Calculated properties

- interstitial Rb solute atom in organically modified silicate glass (SiCOH) with two methyl groups to every three Si, charge +1, mean over cells: DFT (r2SCAN) (remark: the glass is a bond-switching model) Bader charge of Rb in the initial state of the migration 0.92 e, total magnetization at the starting point of the migration path 0 Bohr magnetons, shortest interatomic distance to Rb in the initial state of migration 2.85 Å, host strain energy at the start of the migration path 0.31 eV
- single interstitial Rb atom in a-Si₃N₄, charge +1, mean over cells: DFT (r2SCAN) (remark: a learned potential made the glass; the guest binds to a flaw of the glass in some cells) Bader charge of Rb in the initial state of the migration 0.79 e, total magnetization at the starting point of the migration path 0 Bohr magnetons, shortest interatomic distance to Rb in the initial state of migration 2.62 Å, host strain energy at the start of the migration path 0.40 eV